HSE06 predicts that a Cu substitutional on Hf in monoclinic HfO₂ in P2₁/c (charge -2, spin 1/2, about C1 symmetry, nucleus: Hf with 7 O at 2.01 to 2.27 Å, 3.6 Å from the atom with the most spin) (remark: hardly checked against measurements for such a metal; the isotropic part lacks core polarization) has a ¹⁷⁷Hf isotropic hyperfine parameter a_iso of 7.53 MHz and a dipolar ¹⁷⁷Hf hyperfine coupling constant T (A∥ = a_iso + 2T) of 0.56 MHz.